- Ga₂NiLi (Fm3̄m, #225), Ru replacing Ni, 1 in every 8 substituted: PET-OMat-S (machine-learned potential) substitution energy 0.17 eV